According to r2SCAN+SOC, Ca2As3 [P2/c] has a SOC-induced valence-band spin splitting of 0.00 meV, a valence-band spin-splitting coefficient α of 0.00 eV Å, a CB spin splitting of 0.00 meV and a conduction-band spin-splitting coefficient α of 0.00 eV Å.

According to r2SCAN+SOC, Rb4IBr3 [Cmmm] has a SOC-induced valence-band spin splitting of 0.00 meV, a valence-band spin-splitting coefficient α of 0.00 eV Å, a CB spin splitting of 0.00 meV and a conduction-band spin-splitting coefficient α of 0.00 eV Å.

According to r2SCAN+SOC, Mg2Al2Se3S2 [P-3m1] has a SOC-induced valence-band spin splitting of 0.00 meV, a valence-band spin-splitting coefficient α of 0.00 eV Å, a CB spin splitting of 0.00 meV and a conduction-band spin-splitting coefficient α of 0.00 eV Å.

According to r2SCAN+SOC, K2MoO2(P2O7) [C2/c] has a SOC-induced valence-band spin splitting of 0.00 meV, a valence-band spin-splitting coefficient α of 0.00 eV Å, a CB spin splitting of 0.00 meV and a conduction-band spin-splitting coefficient α of 0.00 eV Å.

At the r2SCAN+SOC level, monoclinic cesium dihydrogen phosphate [P2_1/m] shows a SOC-induced valence-band spin splitting of 0.00 meV, a valence-band spin-splitting coefficient α of 0.00 eV Å, a CB spin splitting of 0.00 meV and a conduction-band spin-splitting coefficient α of 0.00 eV Å.

According to r2SCAN+SOC, LuAlCO [P6_3mc] has a SOC-induced valence-band spin splitting of 0.00 meV, a valence-band spin-splitting coefficient α of 0.09 eV Å, a CB spin splitting of 0.00 meV and a conduction-band spin-splitting coefficient α of 0.10 eV Å.

According to r2SCAN+SOC, C12H8CdI2N2 [C2/c] has a SOC-induced valence-band spin splitting of 0.00 meV, a valence-band spin-splitting coefficient α of 0.00 eV Å, a CB spin splitting of 0.00 meV and a conduction-band spin-splitting coefficient α of 0.00 eV Å.

According to r2SCAN+SOC, InAsS3 [Pnma] has a SOC-induced valence-band spin splitting of 0.00 meV, a valence-band spin-splitting coefficient α of 0.00 eV Å, a CB spin splitting of 0.00 meV and a conduction-band spin-splitting coefficient α of 0.00 eV Å.